First-principles data

wurtzite InAs [P63mc], +2% uniaxial strain along [11-20], other dimensions held / DFT (PBEsol) / lowest optical phonon at the zone centre (negative if imaginary): 39.21 cm⁻¹
15R-silicon carbide [R3m], -0.8% biaxial strain in the (11-20) plane / MACE-MPA-0 (machine-learned potential) / lowest optical phonon at the zone centre (negative if imaginary): 156.9 cm⁻¹
Hf₂ZrS₆ [Cm] / DFT (PBEsol) / lowest optical phonon at the zone centre (negative if imaginary): 57.08 cm⁻¹
MgPt₂In [I4/mmm], -3% biaxial strain in the (001) plane / HSE06 hybrid DFT / lowest optical phonon at the zone centre (negative if imaginary): 87.41 cm⁻¹